Calculated properties

[PET-OMat-S (machine-learned potential)] Ir2NiSi6 in P-3m1, No. 164: minimum optical phonon frequency ω_min at the Γ point (imaginary modes negative) = 67.52 cm-1
[DFT-PBE] α-Hg3S2Cl2, external pressure of 1 GPa: minimum optical phonon frequency ω_min at the Γ point (imaginary modes negative) = 23.67 cm-1
[DFT-PBEsol] Sc3InN4 in C2/m, No. 12: minimum optical phonon frequency ω_min at the Γ point (imaginary modes negative) = 133.8 cm-1, ε∞ (isotropic average) = 9.693
[DFT-PBE] delafossite copper indium oxide, uniaxially strained by -1% along [0001]: minimum optical phonon frequency ω_min at the Γ point (imaginary modes negative) = 121.6 cm-1
[SevenNet-0 (machine-learned potential)] MnFe2CoNi8 in C2/m, No. 12: minimum optical phonon frequency ω_min at the Γ point (imaginary modes negative) = 103.5 cm-1
[PET-MAD-S 1.6+D3(BJ) (machine-learned potential)] In2AlP3 in P3m1, No. 156, at the lattice parameters of In2AlAs3: minimum optical phonon frequency ω_min at the Γ point (imaginary modes negative) = 57.16 cm-1
[DFT-r2SCAN] ZrHfN2 in P4/mmm, No. 123: minimum optical phonon frequency ω_min at the Γ point (imaginary modes negative) = 175.9 cm-1
[GFN1-xTB (tight binding)] InGa2PAs2 in P3m1, No. 156, uniaxially strained by +2% along [11-20]: minimum optical phonon frequency ω_min at the Γ point (imaginary modes negative) = 31.45 cm-1
[PET-OMat-S+D3(BJ) (machine-learned potential)] CdHgSTe in P3m1, No. 156, (0001)-plane biaxial strain: +1.6%, cell clamped out of plane: minimum optical phonon frequency ω_min at the Γ point (imaginary modes negative) = 16.17 cm-1
[PET-OMat-S (machine-learned potential)] Sr2MnTeO6 in C2/m: minimum optical phonon frequency ω_min at the Γ point (imaginary modes negative) = 66.09 cm-1
[DFT-PBEsol] elemental silicon-II: minimum optical phonon frequency ω_min at the Γ point (imaginary modes negative) = 127.6 cm-1
[DFT-PBE] CsRbTiCl6 in F-43m, No. 216: minimum optical phonon frequency ω_min at the Γ point (imaginary modes negative) = 34.44 cm-1, ε∞ (isotropic average) = 3.014, direction-averaged n(0) = 1.736, refractive index difference ne − no = 0.000
[DFT-r2SCAN] MoPt2-type VPt2: minimum optical phonon frequency ω_min at the Γ point (imaginary modes negative) = 107.5 cm-1
[SevenNet-0 (machine-learned potential)] KScHf2O6 in P4/mmm, No. 123: minimum optical phonon frequency ω_min at the Γ point (imaginary modes negative) = -264.4 cm-1
[PET-MAD-S 1.6 (machine-learned potential)] CdZn2Te3 in I-4m2, No. 119, [001], [110] shear strain component = +4.5%: minimum optical phonon frequency ω_min at the Γ point (imaginary modes negative) = 41.40 cm-1
[MACE-MPA-0 (machine-learned potential)] Tl6VNbO8 in Amm2 (remark: doubtful: it relaxed to a cell whose proportions differ from the given one's by over 8%): minimum optical phonon frequency ω_min at the Γ point (imaginary modes negative) = -41.39 cm-1
[PET-OMat-S (machine-learned potential)] InAl2NP2 in I-4m2: minimum optical phonon frequency ω_min at the Γ point (imaginary modes negative) = 81.46 cm-1
[SevenNet-l3i5 (machine-learned potential)] TeTiO4 in Cmmm, No. 65: minimum optical phonon frequency ω_min at the Γ point (imaginary modes negative) = -314.3 cm-1
[SevenNet-l3i5+D3(BJ) (machine-learned potential)] Ge2CO2 in I-4m2, -0.5% biaxial strain in the (001) plane (remark: doubtful: it relaxed to a cell whose proportions differ from the given one's by over 8%): minimum optical phonon frequency ω_min at the Γ point (imaginary modes negative) = 144.1 cm-1
[PBE+D3(BJ)] wurtzite carborundum, initial structure: wurtzite: minimum optical phonon frequency ω_min at the Γ point (imaginary modes negative) = 256.1 cm-1, ε∞ (isotropic average) = 7.020; vs measured: electronic permittivity 6.51 (2H, in the basal plane)
[LAK] tetragonal rutile stannic oxide: minimum optical phonon frequency ω_min at the Γ point (imaginary modes negative) = 128.4 cm-1
[MACE-MPA-0 (machine-learned potential)] Cd2SSe in P3m1, No. 156, biaxial ε∥ = -1.5%, (0001) plane: minimum optical phonon frequency ω_min at the Γ point (imaginary modes negative) = 36.20 cm-1
[WC] BaGeF6 in R-3m: minimum optical phonon frequency ω_min at the Γ point (imaginary modes negative) = 50.60 cm-1
[DFT-PBE] beta-gallium(III) nitride, biaxial ε∥ = -2.4%, (110) plane: minimum optical phonon frequency ω_min at the Γ point (imaginary modes negative) = 533.9 cm-1